Simulation summary

Compound; Symmetry; System; lab value; Method; Result
CrTiF8; #2; -; -; r2SCAN+U+rVV10; "density 2.93 g/cm³; energy above competing phases 11 meV/atom"
potassium aurate (KAuO2); #14; -; KAuO2 (Pmmm): density 7.06 g/cm³ (X-ray powder diffraction); r2SCAN; "density 6.92 g/cm³; energy above competing phases 94 meV/atom; cohesive energy 3.31 eV/atom"
ScGe3As5; #156; -; -; r2SCAN+rVV10; "density 5.05 g/cm³; energy above competing phases 196 meV/atom; cohesive energy 3.73 eV/atom; states at Fermi level 0.23 per eV per atom"
Tl2YTaO7; Cmmm; no spin; -; r2SCAN; "density 8.93 g/cm³; cohesive energy 5.52 eV/atom"
PdHf2O6; #150; -; -; r2SCAN+rVV10; "density 8.80 g/cm³; energy above competing phases 57 meV/atom; cohesive energy 6.57 eV/atom"
PtTiTe2; #156; -; -; r2SCAN+rVV10; "density 7.95 g/cm³; cohesive energy 4.77 eV/atom"
CuGe3; #164; -; -; r2SCAN; "density 5.87 g/cm³; energy above competing phases 72 meV/atom; cohesive energy 3.81 eV/atom; states at Fermi level 0.11 per eV per atom"
Li2BeGeO4; #82; -; -; r2SCAN+rVV10; "density 3.59 g/cm³; energy above competing phases 17 meV/atom; cohesive energy 5.21 eV/atom"
Nb6Mn6Ge4BAs; #189; -; -; r2SCAN; "density 7.89 g/cm³; energy above competing phases 19 meV/atom; cohesive energy 5.05 eV/atom; states at Fermi level 0.54 per eV per atom"
SrLa2MnO6; #14; -; -; r2SCAN+U; "density 6.24 g/cm³; energy above competing phases 43 meV/atom"
Cu2ZrRuO6; #1; -; -; r2SCAN; "density 6.27 g/cm³; energy above competing phases 65 meV/atom; cohesive energy 5.41 eV/atom; states at Fermi level 0.09 per eV per atom"
Fe2O(O2)2; #44; -; -; r2SCAN+U; "density 3.87 g/cm³; energy above competing phases 488 meV/atom"
KMoO2; #166; -; -; r2SCAN+U; "density 5.03 g/cm³; energy above competing phases 5 meV/atom"
Hg3Sb2Se3; #160; -; -; r2SCAN+D4; "density 7.51 g/cm³; energy above competing phases 119 meV/atom; states at Fermi level 0.23 per eV per atom"
VNi3P3; #61; -; -; r2SCAN+rVV10; "density 6.21 g/cm³; energy above competing phases 56 meV/atom; cohesive energy 4.92 eV/atom; states at Fermi level 0.32 per eV per atom"
Ni4Pd11ZnSe2; #123; -; -; r2SCAN; "density 10.13 g/cm³; energy above competing phases 53 meV/atom; cohesive energy 4.04 eV/atom"
Tl2Sn2TaO5; P21/c; -; -; r2SCAN; "density 8.59 g/cm³; energy above competing phases 30 meV/atom; cohesive energy 5.06 eV/atom; states at Fermi level 0.12 per eV per atom"
LaNiMn2N3; I4/mmm; -; -; r2SCAN; "density 6.73 g/cm³; energy above competing phases 93 meV/atom; cohesive energy 4.93 eV/atom; states at Fermi level 0.12 per eV per atom"
yttrium metaborate (YB3O6); #1; -; -; r2SCAN+rVV10; "density 3.28 g/cm³; energy above competing phases 55 meV/atom; cohesive energy 7.00 eV/atom"
CuGaSi2; Imm2; -; -; r2SCAN; "density 4.41 g/cm³; energy above competing phases 195 meV/atom; cohesive energy 3.88 eV/atom; states at Fermi level 0.14 per eV per atom"
VSeF2; #166; -; -; r2SCAN+U+rVV10; "density 4.39 g/cm³; energy above competing phases 172 meV/atom; states at Fermi level 0.07 per eV per atom"
Tl2GeS3; #36; -; Tl2GeS3 (triclinic, P-1): density 5.66 g/cm³ (directly measured density); r2SCAN; "density 5.40 g/cm³; energy above competing phases 67 meV/atom; cohesive energy 3.26 eV/atom"
rhombohedral lithium titanium phosphate; -; -; -; r2SCAN; "density 2.94 g/cm³; energy above competing phases -14 meV/atom; cohesive energy 5.84 eV/atom"
wurtzite silver(I) bromide; -; -; "AgBr (NaCl type, Fm-3m): cohesive energy 118.7 kcal/mol; AgBr (face centered cubic, Fm-3m): density 6.47 g/cm³"; r2SCAN; "density 5.12 g/cm³; energy above competing phases 30 meV/atom; cohesive energy 2.53 eV/atom"